Crystal & Symmetry & System & Theory & Remark & Result \\
\hline
IrRuZnGa & F-43m & - & PET-OMat-S (machine-learned potential) & without LO-TO splitting & maximum zone-center phonon frequency (no LO-TO splitting) 218 cm-1 \\
In2O6BrCl & R3m & - & r2SCAN0+SOC & - & theoretical direct gap Eg,dir 5.427 eV \\
Sr6ZnAl intermetallic & Cmmm & - & MACE-MPA-0 (machine-learned potential) & - & volume per atom 41.7 Å^3/atom \\
Hf2Zr3Se4Te6 & Cm & uniaxial strain ∥ [100]: -1.5% & r2SCAN+D3(BJ) & - & maximum first-shell Hf–neighbour separation r_max 2.915 angstrom; ⟨ε⊥⟩ 0.353 % \\
non-modulated tetragonal FeNi2Ga & - & - & PET-OMat-S (machine-learned potential) & - & volume per atom 11.7 Å^3/atom \\
strontium gold copper phosphide Sr2AuCuP2 & P-6m2 & - & PET-OMat-S (machine-learned potential) & - & C44 32.44 GPa; νH 0.259; longitudinal sound velocity vl (polycrystalline) 4.244 km/s; polycrystalline transverse sound velocity 2.419 km/s; Debye temperature from elastic constants 283.8 K \\
cobalt nickel germanide Co2NiGe3 & P4/mmm & - & PBEsol & - & theoretical band gap 0.00 eV \\
La3ZrIr2Rh2 intermetallic & P4mm & - & PET-OMAD-S (machine-learned potential) & - & compression modulus 111 GPa \\
VCu intermetallic & Pm-3m & using the VRu cell parameters & PBEsol & - & DOS near EF (about ±0.2 eV) 1.136 states/eV per atom; Fermi velocity averaged over the Fermi surface 2.024 10⁵ m/s; C11 136.5 GPa; C12 153.3 GPa; C44 77.94 GPa \\
zirconium zinc silicide Zr3Zn4Si2 & P-62m & - & PBEsol & without LO-TO splitting & maximum zone-center phonon frequency (no LO-TO splitting) 344 cm-1 \\
Sc6AlSn intermetallic & P4/mmm & - & rev-vdW-DF2 & - & DOS near EF (about ±0.2 eV) 1.733 states/eV per atom \\
Be2Sn2P3As & C2 & - & PET-OMAD-S (machine-learned potential) & - & compression modulus 72 GPa \\
VSi2C3 & Cmc2_1 & - & r²SCAN & - & volume per atom 10.8 Å^3/atom \\
Pb3CdSSe3 & P4mm & - & vdW-DF2 & - & formation energy from the elements -0.60 eV per atom \\
CaLaAuGa intermetallic & F-43m & - & r²SCAN & - & volume per atom 25.6 Å^3/atom \\
La2C2P4ClF & Pm & - & PBEsol & - & volume per atom 20.8 Å^3/atom \\